Calculated properties

| Compound | System | Theory | r(Ti–nearest Ta) [Å] |
|---|---|---|---|
| Ti in place of one N atom 0.8 Å below the N-terminated ε-TaN(10-11) surface | Ti relaxes off the site | rev-vdW-DF2 | 2.68 |